Simulation summary

Q: What does B2GP-PLYP-D3(BJ)//ωB97X-D3(BJ) give for gaseous IrH2Cl (name: chlorodihydridoiridium) (remark: not checked against measurements)?
A: The ionisation energy (vertical) is 9.17 eV, the AIE is 9.06 eV, the VEA is 1.34 eV, the adiabatic electron affinity is 2.53 eV and the negative-ion vertical detachment energy is 2.97 eV.

Task: estimate the r²SCAN-D4//ωB97X-D3(BJ) result for gaseous InMe2Br (name: bromodimethylindium) (remark: not checked against measurements).
Answer: ionisation energy (vertical) 9.03 eV, AIE 8.59 eV, adiabatic electron affinity 0.98 eV and negative-ion vertical detachment energy 1.81 eV

Task: estimate the ωB97M-V//ωB97X-D3(BJ) result for gaseous GaO2 (name: gallium dioxide) (remark: not checked against measurements).
Answer: ionisation energy (vertical) 10.47 eV, VEA 3.85 eV and negative-ion vertical detachment energy 4.12 eV

Task: estimate the B2GP-PLYP-D3(BJ)//ωB97X-D3(BJ) result for gaseous Ni(dmap) (name: (1-dimethylamino-2-propoxo)nickel) (remark: not checked against measurements; spin-contaminated; an electronic state is unsure).
Answer: ionisation energy (vertical) 6.03 eV, AIE 5.81 eV and VEA 0.27 eV

Task: estimate the ωB97M-V//ωB97X-D3(BJ) result for gaseous Fe(CO)(NO) (name: carbonyl(nitrosyl)iron) (remark: not checked against measurements; spin-contaminated).
Answer: ionisation energy (vertical) 7.54 eV, VEA 0.94 eV, adiabatic electron affinity 1.23 eV and negative-ion vertical detachment energy 1.77 eV

Task: estimate the B2GP-PLYP-D3(BJ)//ωB97X-D3(BJ) result for gaseous IF (name: iodine monofluoride) (remark: not checked against measurements).
Answer: ionisation energy (vertical) 10.40 eV, AIE 10.37 eV, VEA 1.18 eV, adiabatic electron affinity 2.14 eV and negative-ion vertical detachment energy 3.12 eV

Q: What does r²SCAN-D4//ωB97X-D3(BJ) give for gaseous Si(NMe2) (name: (dimethylamido)silicon) (remark: not checked against measurements)?
A: The ionisation energy (vertical) is 6.65 eV and the AIE is 6.58 eV.

Task: estimate the B2GP-PLYP-D3(BJ)//ωB97X-D3(BJ) result for gaseous HfF4(NH3) (name: amminetetrafluorohafnium) (remark: not checked against measurements).
Answer: ionisation energy (vertical) 13.13 eV and adiabatic ionization potential (cation consists of loosely bound fragments) 10.49 eV

Q: What does ωB97M-V//ωB97X-D3(BJ) give for gaseous InF3(SMe2) (name: (dimethyl sulfide)trifluoroindium) (remark: not checked against measurements)?
A: The ionisation energy (vertical) is 10.97 eV, the adiabatic ionization potential (cation consists of loosely bound fragments) is 9.38 eV, the VEA is 0.06 eV, the adiabatic electron affinity is 1.41 eV and the negative-ion vertical detachment energy is 2.78 eV.

Task: estimate the r²SCAN-D4//ωB97X-D3(BJ) result for gaseous AgCl(NH3) (name: amminechlorosilver) (remark: not checked against measurements).
Answer: ionisation energy (vertical) 9.06 eV, AIE 9.06 eV, VEA 0.49 eV, EA_ad (anion is a loosely bound fragment complex) 0.59 eV and vertical detachment energy of the anion (weakly bound fragments) 1.97 eV

Task: estimate the r²SCAN-D4//ωB97X-D3(BJ) result for gaseous ZrCl3(OtBu) (name: (tert-butoxo)trichlorozirconium) (remark: not checked against measurements).
Answer: ionisation energy (vertical) 10.09 eV, AIE 9.59 eV, VEA 0.23 eV, adiabatic electron affinity 0.92 eV and negative-ion vertical detachment energy 1.77 eV

Task: estimate the ωB97M-V//ωB97X-D3(BJ) result for gaseous InCl2(NH2) (name: amidodichloroindium) (remark: not checked against measurements).
Answer: ionisation energy (vertical) 10.24 eV, AIE 9.37 eV, VEA 0.45 eV, adiabatic electron affinity 1.75 eV and negative-ion vertical detachment energy 3.00 eV